Relaxed structures from a DFT study of an O vacancy near the interface of SiO2 on the polar faces of Al0.25Ga0.75N

They can include metastable forms and reference structures, such as a clean host or a free molecule. Learned potentials proposed many of the starting structures, and made any amorphous part.

A periodic cell (Al20Ga59H6N75O72Si33, charge -1, net moment 1 μB), relaxed in r2SCAN:
265
Lattice="11.4786 0 0 -0.4415 11.4701 0 0.8757 -0.6175 24.9292" pbc="T T T"
N 2.328 8.841 0.447
N 8.514 7.183 0.508
N 4.663 11.075 0.568
N 9.446 4.159 0.665
N 6.276 4.899 0.73
N 3.334 5.719 0.707
N 0.195 6.443 0.702
N 5.446 7.952 0.678
N 7.271 1.914 0.845
N 1.078 3.396 0.84
N 10.788 9.567 0.84
N 7.826 10.352 0.842
N 1.918 0.423 0.872
N 10.421 1.134 0.914
N 4.178 2.698 0.931
Ga 10.335 7.716 1.24
Ga 4.129 9.318 1.22
Ga 6.827 0.101 1.348
Ga 3.788 0.854 1.31
Ga 11.197 4.698 1.343
Ga 8.071 5.401 1.255
Ga 1.96 7.033 1.269
Ga 7.251 8.537 1.313
Al 1.088 10.072 1.285
Ga 9.062 2.395 1.4
Ga 2.834 3.975 1.422
Al 5.061 6.183 1.367
Al 9.532 10.862 1.443
Al 0.638 1.663 1.464
Ga 5.954 3.174 1.488
N 8.105 5.447 3.228
N 2.041 7.022 3.24
N 10.347 7.728 3.208
N 7.228 8.493 3.247
N 4.172 9.238 3.209
N 1.168 9.99 3.19
N 6.84 0.099 3.288
N 3.791 0.86 3.273
N 0.693 1.652 3.318
N 9.046 2.41 3.336
N 2.876 4.003 3.349
N 11.239 4.694 3.28
N 5.075 6.224 3.261
N 9.519 10.803 3.305
N 5.978 3.208 3.392
Ga 2.017 0.331 3.883
Ga 10.396 1.131 3.94
Ga 4.194 2.656 3.943
Ga 9.465 4.211 3.931
Al 6.391 4.977 3.909
Al 3.33 5.757 3.9
Ga 0.24 6.487 3.879
Ga 8.588 7.223 3.883
Al 5.493 7.996 3.858
Al 2.451 8.77 3.88
Ga 10.857 9.509 3.875
Ga 7.734 10.286 3.908
Ga 4.642 11.032 3.92
Ga 7.283 1.882 3.965
Ga 1.102 3.44 3.954
N 2.029 0.339 5.817
N 6.425 4.965 5.792
N 3.318 5.77 5.79
N 0.295 6.458 5.84
N 8.626 7.238 5.822
N 5.51 8.031 5.756
N 2.5 8.75 5.792
N 10.88 9.519 5.812
N 7.725 10.317 5.846
N 10.415 1.12 5.862
N 7.292 1.843 5.891
N 4.21 2.651 5.873
N 1.088 3.448 5.878
N 9.541 4.213 5.869
N 4.693 11.018 5.872
Ga 2.884 3.971 6.445
Al 2.034 7.009 6.438
Al 4.236 9.261 6.446
Al 6.869 0.087 6.474
Ga 3.786 0.842 6.49
Ga 0.715 1.619 6.487
Ga 9.08 2.396 6.476
Ga 5.996 3.184 6.49
Al 11.283 4.712 6.457
Ga 8.174 5.459 6.513
Ga 5.107 6.239 6.472
Ga 10.408 7.743 6.454
Ga 7.287 8.512 6.465
Ga 1.168 10.032 6.491
Ga 9.532 10.786 6.456
N 11.3 4.699 8.335
N 2.069 7.011 8.339
N 4.312 9.234 8.336
N 6.896 0.101 8.351
N 3.772 0.887 8.432
N 0.774 1.58 8.421
N 9.096 2.375 8.393
N 5.983 3.211 8.438
N 2.941 3.938 8.365
N 5.182 6.213 8.43
N 10.407 7.76 8.381
N 7.289 8.476 8.399
N 1.211 10.094 8.448
N 9.566 10.773 8.373
N 8.149 5.422 8.46
Al 4.225 2.674 8.933
Ga 10.44 1.087 9.014
Ga 7.318 1.88 9.033
Ga 1.162 3.415 8.991
Ga 9.543 4.158 9.025
Ga 3.396 5.71 9.027
Ga 0.27 6.497 8.964
Al 5.576 7.975 9.049
Ga 2.555 8.801 9.037
Ga 7.792 10.274 9.018
Ga 4.697 11.049 9.018
Al 2.067 0.366 9.107
Al 6.429 4.939 9.126
Ga 8.649 7.227 9.069
Ga 10.898 9.532 9.079
N 4.197 2.718 10.763
N 10.46 1.13 10.91
N 1.155 3.386 10.903
N 9.581 4.083 10.946
N 0.348 6.534 10.89
N 5.582 7.951 10.919
N 7.836 10.257 10.919
N 4.698 11.056 10.948
N 7.366 1.882 10.989
N 3.349 5.75 10.997
N 8.706 7.185 10.998
N 2.642 8.764 11.015
N 10.963 9.526 10.998
N 2.07 0.404 11.088
N 6.432 4.898 11.107
Al 2.072 7.031 11.265
Ga 3.923 0.97 11.511
Al 9.128 2.318 11.529
Ga 11.366 4.714 11.47
Ga 6.957 0.067 11.594
Al 0.678 1.668 11.553
Ga 5.922 3.046 11.556
Ga 2.894 3.925 11.616
Ga 8.283 5.385 11.625
Ga 7.379 8.466 11.598
Ga 10.469 7.763 11.719
Al 4.434 9.289 11.703
Ga 1.244 10.006 11.687
Ga 9.589 10.798 11.708
Ga 5.114 6.241 11.779
O 5.055 1.911 13.022
H 2.911 3.86 13.137
O 11.488 5.155 13.246
O 11.832 1.922 13.251
O 9.151 2.014 13.265
H 10.45 7.754 13.254
O 6.978 -0.279 13.362
O 8.763 5.174 13.379
O 7.171 8.561 13.414
O 1.391 9.465 13.439
O 4.915 6.161 13.633
Si 6.008 9.675 13.691
Si 10.493 2.046 14.091
Si 10.167 5.178 14.123
Si 5.096 2.23 14.621
O 3.235 7.889 14.619
Si 2.36 9.271 14.691
O 6.259 3.386 14.754
O 3.271 10.622 14.819
O 10.325 3.655 14.918
Si 4.058 6.521 14.95
O 3.644 2.777 15.116
O 2.939 5.346 15.254
O 10.163 6.242 15.344
O 5.672 9.782 15.309
O 5.448 0.961 15.558
O 10.791 1.482 15.61
O 7.65 5.578 15.794
Si 4.573 10.876 15.759
Si 2.735 3.87 15.873
O 1.166 3.429 15.983
Si 6.986 4.098 16.01
O 1.61 9.164 16.105
Si 11.15 2.958 16.232
Si 8.876 6.554 16.272
O 4.915 6.641 16.385
O 8.554 8.143 16.38
O 8.083 3.074 16.624
O 10.679 9.72 16.742
O 5.848 4.319 17.139
Si 9.197 9.342 17.266
O 4.204 10.603 17.304
O 3.14 3.853 17.418
Si 0.663 9.345 17.353
O 8.217 10.628 17.436
O 10.458 3.197 17.658
Si 5.458 5.8 17.687
O 9.308 6.089 17.766
Si 8.863 2.959 18.04
O 0.669 7.932 18.168
O 1.187 10.536 18.351
O 6.796 6.317 18.501
O 8.666 1.504 18.68
Si 4.99 -0.41 18.805
Si 8.143 -0.027 18.762
Si 3.051 4.629 18.81
O 4.329 5.633 18.841
O 9.503 8.867 18.795
O 6.558 -0.069 18.884
O 1.712 5.535 18.937
Si 8.261 5.733 18.947
O 4.205 0.98 19.102
O 8.321 4.1 19.063
Si 1.213 7.012 19.381
O 4.153 9.829 19.797
Si 1.405 -0.421 19.884
O 3.1 3.429 19.886
O 2.485 7.747 20.055
Si 9.625 9.808 20.118
O 8.312 10.747 20.104
O 1.886 1.108 20.163
Si 3.35 1.856 20.166
O 10.868 10.846 20.188
O 8.783 6.38 20.323
O 11.464 6.778 20.42
Si 3.06 9.094 20.742
O 1.815 10.125 20.903
Si 10.033 7.08 21.085
O 9.784 8.678 21.25
O 4.24 1.887 21.517
O 5.814 -0.229 22.036
O 3.591 8.682 22.225
Si 5.231 1.165 22.56
O 10.04 6.46 22.598
O 6.133 8.655 23.133
O 5.38 4.226 23.196
O 11.49 4.299 23.247
O 6.427 1.958 23.323
O 2.778 4.707 23.332
O 1.556 7.316 23.258
O 10.255 1.915 23.357
O 8.796 4.073 23.362
O 7.391 6.261 23.41
O 8.231 -0.554 23.538
O 1.59 0.875 23.481
O 4.676 6.635 23.535
Ga 6.038 10.402 23.493
O 8.71 8.343 23.609
Si 2.705 8.377 23.572
O 10.361 10.346 23.58
O 4.166 0.615 23.727
Ga 7.033 3.725 23.716
Ga 1.211 5.57 23.682
Si 8.934 6.759 23.728
O 2.005 9.857 23.712
Si 10.238 3.46 23.779
Si 4.228 5.089 23.838
Si 6.149 7.263 23.835
Ga 11.324 0.585 23.871
Si 2.744 -0.061 24.048
Si 8.891 9.876 24.003
H 8.12 1.264 24.749
H 1.982 2.766 24.744
H 11.613 9.038 24.748
H 5.151 2.117 24.847

A periodic cell (Al20Ga59H6N75O72Si33, charge -2), relaxed in r2SCAN:
265
Lattice="11.4786 0 0 -0.4415 11.4701 0 0.8757 -0.6175 24.9292" pbc="T T T"
N 2.335 8.863 0.449
N 8.524 7.202 0.511
N 4.674 11.1 0.572
N 9.456 4.18 0.673
N 6.285 4.922 0.733
N 3.343 5.743 0.716
N 0.203 6.463 0.712
N 5.455 7.976 0.685
N 7.285 1.937 0.846
N 1.091 3.419 0.844
N 10.802 9.591 0.845
N 7.84 10.374 0.847
N 1.933 0.445 0.875
N 10.434 1.154 0.917
N 4.193 2.721 0.931
Ga 10.346 7.739 1.247
Ga 4.139 9.342 1.226
Ga 3.803 0.879 1.318
Ga 8.081 5.424 1.263
Ga 1.968 7.057 1.277
Ga 7.265 8.559 1.319
Al 1.102 10.095 1.295
Ga 6.841 0.124 1.351
Ga 9.075 2.417 1.407
Ga 2.849 3.997 1.427
Ga 11.209 4.72 1.352
Al 5.072 6.207 1.374
Al 0.651 1.685 1.467
Ga 5.969 3.198 1.492
Al 9.546 10.884 1.45
N 8.124 5.478 3.235
N 2.058 7.05 3.246
N 10.364 7.756 3.213
N 4.191 9.266 3.214
N 1.187 10.016 3.196
N 6.861 0.127 3.289
N 3.812 0.888 3.278
N 0.713 1.679 3.32
N 9.065 2.437 3.34
N 11.258 4.722 3.286
N 5.093 6.253 3.267
N 7.247 8.52 3.252
N 9.538 10.829 3.31
N 5.999 3.236 3.394
N 2.896 4.03 3.351
Ga 2.038 0.358 3.892
Ga 10.417 1.157 3.949
Ga 9.484 4.24 3.94
Al 6.411 5.005 3.917
Al 3.348 5.785 3.909
Ga 0.257 6.517 3.891
Ga 8.608 7.254 3.899
Al 5.514 8.025 3.869
Al 2.471 8.798 3.891
Ga 10.876 9.535 3.886
Ga 7.754 10.314 3.919
Ga 4.665 11.06 3.93
Ga 7.303 1.908 3.973
Ga 4.214 2.686 3.952
Ga 1.122 3.468 3.96
N 2.057 0.368 5.821
N 6.449 4.997 5.795
N 3.341 5.802 5.796
N 0.318 6.495 5.847
N 8.654 7.277 5.836
N 5.54 8.064 5.765
N 2.527 8.781 5.798
N 10.904 9.549 5.818
N 10.443 1.152 5.865
N 7.317 1.873 5.894
N 4.236 2.686 5.875
N 1.114 3.484 5.879
N 9.568 4.25 5.873
N 7.752 10.351 5.851
N 4.727 11.048 5.877
Al 6.904 0.119 6.497
Ga 3.819 0.874 6.493
Ga 0.747 1.655 6.494
Ga 9.106 2.43 6.482
Ga 6.025 3.216 6.501
Ga 2.908 4.003 6.461
Al 11.312 4.748 6.469
Ga 8.199 5.497 6.522
Ga 5.132 6.272 6.483
Al 2.058 7.041 6.453
Ga 10.437 7.78 6.485
Ga 7.316 8.553 6.492
Al 4.264 9.293 6.457
Ga 1.19 10.06 6.504
Ga 9.558 10.817 6.471
N 11.338 4.741 8.341
N 2.093 7.045 8.347
N 4.346 9.268 8.341
N 6.947 0.134 8.372
N 3.822 0.92 8.422
N 0.822 1.62 8.415
N 9.127 2.419 8.387
N 6.019 3.245 8.441
N 2.97 3.973 8.376
N 5.21 6.253 8.433
N 10.445 7.804 8.412
N 7.325 8.529 8.425
N 9.6 10.81 8.378
N 8.175 5.469 8.459
N 1.236 10.12 8.451
Al 4.261 2.708 8.941
Ga 10.478 1.128 9.011
Ga 1.188 3.452 9.022
Ga 9.576 4.205 9.025
Ga 3.422 5.749 9.041
Ga 0.301 6.531 9.008
Ga 2.587 8.833 9.046
Ga 4.744 11.082 9.032
Al 2.118 0.392 9.091
Ga 7.362 1.919 9.058
Al 6.457 4.977 9.134
Ga 8.682 7.268 9.092
Al 5.611 8.013 9.064
Ga 10.919 9.588 9.134
Ga 7.85 10.323 9.084
N 4.237 2.753 10.765
N 10.518 1.193 10.872
N 1.183 3.422 10.938
N 9.608 4.153 10.922
N 0.38 6.568 10.938
N 5.624 7.986 10.931
N 2.154 0.409 11.024
N 7.42 1.93 11.013
N 3.374 5.79 10.999
N 8.739 7.23 11.01
N 2.682 8.799 11.012
N 7.924 10.315 10.993
N 4.763 11.085 10.952
N 6.449 4.936 11.095
N 10.973 9.605 11.054
Al 2.104 7.073 11.302
Ga 3.973 0.995 11.516
Al 0.762 1.659 11.518
Al 9.211 2.399 11.538
Ga 11.37 4.738 11.543
Ga 7.014 0.115 11.632
Ga 5.962 3.08 11.563
Ga 2.931 3.959 11.623
Ga 8.301 5.425 11.631
Ga 7.425 8.511 11.62
Al 4.473 9.324 11.706
Ga 1.282 10.048 11.689
Ga 5.139 6.27 11.789
Ga 10.499 7.815 11.757
Ga 9.66 10.913 11.881
O 5.05 1.866 13.006
H 2.978 3.901 13.139
O 0.555 1.495 13.217
O 9.397 2.104 13.225
O 11.376 5.112 13.314
H 10.45 7.843 13.281
O 7.001 -0.262 13.397
O 8.66 5.148 13.372
O 7.191 8.579 13.432
O 1.403 9.398 13.409
O 4.874 6.148 13.629
Si 10.545 1.068 13.739
Si 6.025 9.689 13.707
Si 10.04 5.149 14.197
Si 5.064 2.188 14.61
O 6.244 3.324 14.724
O 3.185 7.83 14.67
Si 2.327 9.22 14.697
O 3.25 10.561 14.813
Si 4.003 6.443 14.956
O 3.609 2.725 15.075
O 10.075 3.918 15.243
O 2.878 5.266 15.222
O 9.98 6.465 15.19
O 5.664 9.768 15.317
O 10.669 1.317 15.373
O 5.401 0.921 15.559
O 1.058 3.241 15.726
Si 2.586 3.762 15.778
O 7.593 5.492 15.844
Si 4.54 10.838 15.758
Si 10.985 2.81 15.954
Si 6.963 3.989 16.016
O 1.528 9.172 16.087
Si 8.777 6.564 16.24
O 4.876 6.546 16.38
O 8.354 8.13 16.448
O 7.979 2.917 16.663
O 10.576 9.624 16.715
O 5.767 4.19 17.101
Si 0.569 9.302 17.332
Si 9.095 9.299 17.284
O 4.156 10.547 17.298
O 2.914 3.751 17.353
O 10.468 2.827 17.523
O 8.152 10.606 17.478
Si 5.417 5.669 17.663
O 9.291 6.105 17.717
Si 8.905 2.818 17.99
O 0.634 7.894 18.153
O 1.062 10.5 18.344
O 6.759 6.145 18.505
Si 2.941 4.536 18.736
Si 4.925 -0.456 18.797
Si 8.073 -0.072 18.812
O 8.589 1.448 18.778
O 4.247 5.503 18.776
O 9.459 8.839 18.808
O 6.486 -0.129 18.92
O 1.633 5.48 18.914
Si 8.281 5.645 18.892
O 8.46 4.031 18.997
O 4.135 0.933 19.073
Si 1.171 6.962 19.357
O 3.005 3.358 19.841
O 4.068 9.798 19.797
Si 1.32 -0.484 19.889
O 2.463 7.664 20.037
Si 3.293 1.803 20.148
Si 9.557 9.767 20.136
O 1.851 1.02 20.211
O 8.222 10.67 20.15
O 10.785 10.823 20.225
O 8.767 6.31 20.288
O 11.436 6.755 20.418
Si 2.991 9.029 20.723
O 1.706 10.008 20.881
Si 9.992 7.033 21.06
O 9.727 8.625 21.255
O 4.225 1.871 21.479
O 5.8 -0.226 22.041
O 3.557 8.648 22.204
Si 5.224 1.181 22.537
O 10.011 6.44 22.588
O 6.126 8.677 23.142
O 5.373 4.234 23.211
O 6.428 1.976 23.29
O 11.495 4.313 23.256
O 2.778 4.739 23.343
O 1.522 7.349 23.291
O 10.26 1.929 23.37
O 8.796 4.078 23.374
O 7.388 6.278 23.42
O 8.239 -0.539 23.544
O 1.596 0.899 23.493
O 4.683 6.652 23.545
Ga 6.044 10.426 23.495
Si 2.696 8.394 23.573
O 8.713 8.356 23.624
O 10.37 10.359 23.581
O 4.169 0.66 23.728
Ga 7.032 3.735 23.713
Ga 1.206 5.593 23.69
Si 8.935 6.772 23.73
O 2.03 9.889 23.703
Si 10.241 3.475 23.787
Si 4.229 5.111 23.849
Si 6.152 7.285 23.844
Ga 11.331 0.598 23.873
Si 8.9 9.891 24.007
Si 2.757 -0.032 24.053
H 1.993 2.79 24.749
H 8.139 1.287 24.75
H 5.159 2.134 24.845
H 11.627 9.059 24.753

A periodic cell (Al20Ga59H6N75O72Si33, charge -1, net moment 1 μB), relaxed in r2SCAN:
265
Lattice="11.4786 0 0 -0.4415 11.4701 0 0.8757 -0.6175 24.9292" pbc="T T T"
N 8.523 7.196 0.512
N 2.336 8.857 0.458
N 4.673 11.094 0.58
N 9.455 4.175 0.681
N 6.283 4.917 0.743
N 3.342 5.738 0.724
N 0.203 6.459 0.719
N 5.454 7.971 0.692
N 1.932 0.439 0.883
N 10.431 1.149 0.924
N 7.282 1.931 0.855
N 4.191 2.716 0.942
N 1.09 3.414 0.851
N 10.8 9.585 0.852
N 7.837 10.368 0.854
Ga 10.343 7.734 1.247
Ga 4.138 9.337 1.229
Ga 3.801 0.873 1.321
Ga 8.08 5.419 1.264
Ga 1.968 7.052 1.281
Ga 7.263 8.553 1.319
Al 1.101 10.089 1.297
Ga 6.838 0.118 1.355
Ga 9.073 2.412 1.41
Ga 2.846 3.993 1.432
Ga 11.207 4.715 1.354
Al 5.07 6.202 1.38
Al 0.649 1.68 1.47
Ga 5.966 3.193 1.498
Al 9.542 10.879 1.452
N 8.119 5.473 3.242
N 10.358 7.75 3.218
N 4.188 9.261 3.225
N 1.182 10.011 3.204
N 6.856 0.121 3.299
N 3.808 0.882 3.287
N 0.708 1.673 3.326
N 9.06 2.432 3.348
N 11.254 4.717 3.292
N 5.089 6.249 3.277
N 2.054 7.045 3.256
N 7.242 8.515 3.259
N 9.532 10.824 3.316
N 5.994 3.23 3.404
N 2.892 4.025 3.36
Ga 2.033 0.354 3.891
Ga 10.411 1.152 3.947
Ga 9.479 4.235 3.938
Al 6.406 5.001 3.918
Al 3.344 5.78 3.911
Ga 0.251 6.512 3.888
Ga 8.602 7.249 3.899
Al 5.51 8.021 3.873
Al 2.467 8.793 3.893
Ga 10.87 9.53 3.883
Ga 7.748 10.308 3.92
Ga 4.661 11.054 3.932
Ga 7.298 1.902 3.975
Ga 4.209 2.681 3.953
Ga 1.117 3.463 3.96
N 2.051 0.365 5.827
N 6.44 4.994 5.803
N 3.336 5.797 5.805
N 8.645 7.273 5.843
N 5.532 8.06 5.778
N 2.52 8.776 5.809
N 10.895 9.545 5.821
N 10.436 1.146 5.87
N 7.309 1.867 5.903
N 4.228 2.68 5.884
N 1.107 3.479 5.884
N 9.56 4.245 5.876
N 0.309 6.49 5.851
N 7.743 10.346 5.861
N 4.719 11.043 5.89
Al 2.047 7.033 6.447
Al 6.896 0.114 6.497
Ga 3.811 0.87 6.491
Ga 0.738 1.652 6.49
Ga 9.1 2.426 6.477
Ga 6.017 3.211 6.496
Ga 2.9 3.997 6.457
Al 11.303 4.742 6.465
Ga 8.193 5.491 6.518
Ga 5.125 6.268 6.482
Ga 10.429 7.775 6.478
Ga 7.309 8.548 6.492
Al 4.257 9.288 6.46
Ga 1.178 10.058 6.494
Ga 9.55 10.813 6.466
N 11.328 4.734 8.341
N 2.08 7.034 8.35
N 6.933 0.13 8.386
N 3.815 0.914 8.434
N 0.812 1.616 8.418
N 9.119 2.414 8.388
N 6.009 3.242 8.445
N 2.962 3.968 8.379
N 5.202 6.253 8.447
N 10.434 7.801 8.412
N 7.314 8.525 8.439
N 4.333 9.264 8.363
N 9.586 10.806 8.382
N 8.167 5.464 8.461
N 1.219 10.119 8.451
Al 4.253 2.706 8.939
Ga 10.469 1.125 9.006
Ga 7.355 1.924 9.047
Ga 1.179 3.449 9.015
Ga 9.567 4.199 9.02
Ga 3.411 5.741 9.036
Ga 0.283 6.522 8.998
Ga 2.553 8.823 9.013
Ga 4.729 11.087 9.023
Al 2.105 0.39 9.087
Al 6.451 4.971 9.127
Ga 8.676 7.259 9.083
Al 5.604 8.005 9.062
Ga 10.905 9.583 9.126
Ga 7.842 10.32 9.076
N 4.229 2.748 10.768
N 10.507 1.187 10.872
N 1.174 3.421 10.936
N 9.596 4.146 10.921
N 0.359 6.564 10.932
N 2.144 0.406 11.027
N 7.407 1.926 11.011
N 3.364 5.788 11.002
N 8.722 7.229 11.01
N 5.606 8 10.968
N 2.643 8.789 10.996
N 7.907 10.314 11.001
N 4.748 11.075 10.985
N 6.441 4.936 11.094
N 10.957 9.601 11.051
Al 2.079 7.056 11.291
Ga 3.948 1.007 11.532
Al 0.749 1.661 11.514
Al 9.203 2.395 11.537
Ga 11.358 4.732 11.54
Al 4.393 9.31 11.535
Ga 7.011 0.121 11.597
Ga 5.952 3.082 11.559
Ga 2.916 3.954 11.623
Ga 8.295 5.418 11.631
Ga 7.425 8.515 11.592
Ga 1.251 10.059 11.689
Ga 5.122 6.239 11.795
Ga 10.488 7.81 11.755
Ga 9.665 10.917 11.881
O 5.048 1.855 13.009
H 2.984 3.899 13.139
O 0.545 1.496 13.213
O 9.375 2.088 13.224
O 11.379 5.119 13.306
H 10.437 7.85 13.28
O 7.012 -0.23 13.393
O 8.664 5.166 13.371
O 7.224 8.57 13.444
O 1.413 9.432 13.412
O 4.904 6.146 13.633
Si 10.539 1.075 13.748
Si 6.273 9.76 13.892
Si 10.046 5.156 14.195
Si 5.061 2.211 14.608
O 3.205 7.829 14.604
O 6.241 3.345 14.706
Si 2.356 9.224 14.679
O 3.37 10.512 14.725
Si 4.008 6.439 14.947
O 3.605 2.728 15.077
O 10.075 3.917 15.228
O 2.881 5.27 15.209
O 9.997 6.468 15.19
O 10.666 1.322 15.376
O 5.762 9.82 15.417
O 5.417 0.939 15.553
O 1.055 3.246 15.725
Si 2.581 3.77 15.783
O 7.598 5.52 15.829
Si 4.552 10.869 15.778
Si 10.981 2.818 15.958
Si 6.963 4.019 16
O 1.616 9.225 16.095
Si 8.793 6.577 16.239
O 4.87 6.577 16.369
O 8.389 8.154 16.432
O 7.973 2.942 16.645
O 10.635 9.605 16.672
O 5.758 4.221 17.073
Si 0.619 9.302 17.326
Si 9.158 9.311 17.269
O 4.101 10.572 17.286
O 2.913 3.767 17.352
O 8.224 10.628 17.442
O 10.455 2.84 17.52
Si 5.414 5.694 17.654
O 9.293 6.118 17.717
Si 8.888 2.835 17.981
O 0.687 7.878 18.112
O 1.075 10.494 18.356
O 6.759 6.169 18.486
Si 2.949 4.544 18.743
Si 4.931 -0.465 18.796
O 6.506 -0.197 18.834
Si 8.093 -0.075 18.774
O 8.556 1.461 18.753
O 4.245 5.526 18.763
O 9.525 8.865 18.793
O 1.635 5.473 18.936
Si 8.275 5.662 18.889
O 8.444 4.046 18.986
O 4.186 0.939 19.097
Si 1.178 6.965 19.354
O 3.043 3.363 19.837
O 4.077 9.785 19.785
Si 1.338 -0.474 19.898
O 2.462 7.67 20.044
Si 9.579 9.785 20.132
O 8.238 10.678 20.116
O 1.877 1.03 20.195
Si 3.321 1.809 20.158
O 10.804 10.842 20.242
O 8.757 6.33 20.281
O 11.423 6.785 20.393
Si 3.001 9.029 20.73
O 1.728 10.024 20.891
Si 9.985 7.049 21.055
O 9.715 8.641 21.251
O 4.23 1.88 21.5
O 5.805 -0.223 22.041
O 3.565 8.648 22.21
Si 5.229 1.18 22.552
O 10.007 6.445 22.578
O 6.123 8.673 23.15
O 5.374 4.23 23.219
O 6.432 1.971 23.308
O 11.492 4.315 23.264
O 1.531 7.34 23.293
O 10.259 1.927 23.377
O 8.797 4.082 23.385
O 2.778 4.727 23.352
O 7.385 6.273 23.424
O 8.239 -0.543 23.549
O 1.597 0.891 23.499
Ga 6.044 10.422 23.496
O 4.679 6.647 23.552
Si 2.702 8.386 23.578
O 8.712 8.35 23.629
O 10.37 10.353 23.591
O 4.173 0.649 23.738
Ga 7.034 3.733 23.721
Ga 1.21 5.587 23.695
Si 8.934 6.765 23.728
O 2.033 9.88 23.712
Si 10.241 3.473 23.793
Si 6.15 7.279 23.849
Ga 11.33 0.594 23.877
Si 4.229 5.104 23.856
Si 8.899 9.885 24.012
Si 2.758 -0.04 24.058
H 8.134 1.282 24.759
H 1.993 2.786 24.756
H 11.625 9.055 24.76
H 5.158 2.131 24.856
